DFT results

At the HSE06 (on a learned potential's structures, which DFT didn't relax again where its forces were small, with any size correction from that potential's own relaxations, and in HSE06's lattice) level, the lanthanum iron gallium oxide La2FeGaO6 (P21/c) (remark: here with no correction for the supercell's size) shows an O vacancy migration barrier along the lowest-energy path (HSE06) of 0.42 eV.
At the HSE06 (on a learned potential's structures, which DFT didn't relax again where its forces were small, with any size correction from that potential's own relaxations, and in HSE06's lattice) level, MgMnO3 ilmenite (ion: O, by: vacancy, directions: 1) shows an O vacancy migration barrier along the lowest-energy path (HSE06) of 1.38 eV.
According to HSE06 (on a learned potential's structures, which DFT didn't relax again where its forces were small, with any size correction from that potential's own relaxations, and in HSE06's lattice), Mg7Zn3Ni5O15 (Imm2) (remark: here with no correction for the supercell's size) has an O vacancy migration barrier along the lowest-energy path (HSE06) of 1.66 eV.
At the a search for hops corrected in HSE06 (with a learned potential, which alone relaxed some or all structures) level, In2SiO5 (C2/c) (ion: O, by: vacancy, directions: 1) (remark: here with no correction for the supercell's size) shows an O vacancy migration barrier along the lowest-energy path (HSE06) of 0.76 eV.
According to HSE06 (on a learned potential's structures, which DFT didn't relax again where its forces were small, with any size correction from that potential's own relaxations, and in HSE06's lattice), the magnesium nickel oxide MgNiO2 (P4/m) (ion: O, by: vacancy, directions: 1) (remark: here with no correction for the supercell's size) has an O vacancy migration barrier along the lowest-energy path (HSE06) of 2.75 eV.
At the a search for hops corrected in HSE06 (with a learned potential, which alone relaxed some or all structures) level, brookite titanium(IV) oxide (Pbca) (ion: O, by: vacancy, directions: 1) shows an O vacancy migration barrier along the lowest-energy path (HSE06) of 1.36 eV.
At the a search for hops corrected in HSE06 (with a learned potential, which alone relaxed some or all structures) level, orthorhombic lanthanum orthochromite (ion: O, by: vacancy, directions: 1) (remark: here with no correction for the supercell's size) shows an O vacancy migration barrier along the lowest-energy path (HSE06) of 0.84 eV.
At the a search for hops corrected in HSE06 (with a learned potential, which alone relaxed some or all structures) level, Hf2O3S (P4/nmm) (ion: O, by: vacancy, directions: 1) (remark: here with no correction for the supercell's size) shows an O vacancy migration barrier along the lowest-energy path (HSE06) of 0.36 eV.